First-principles data

At the HSEsol level, RbInTe2 (I4/mcm) shows a formation energy of -0.8 eV/atom. At the r2SCAN+rVV10 level, CsAuS (Pmma) shows a density of 6.17 g/cm³ and a cohesive energy of 3.42 eV/atom. At the r²SCAN level, Ba2Mg2PtZn5 (P4mm) shows a volume of 24 Å³/atom. According to r2SCAN+rVV10, Nb2CCl2 (R-3m) has a net magnetic moment of 0.0 μB/atom. According to HSE06, Cs2CdMn2S4 (P4_2/nnm) has a theoretical least direct gap of 3.51 eV. According to HSE06, NaBa2LaSi2O8 (P-3m1) has a theoretical band gap of 6.4 eV. According to r2SCAN+U, Ra2FeRuO6 (P-6m2) has a largest atomic moment of 3.89 μB, a magnetisation of 0.00 T and a lead of parallel spins over the best other order of -73 meV per magnetic atom. According to r²SCAN, NaNdO2 (I4_1/amd) has a formation energy of -2.9 eV/atom.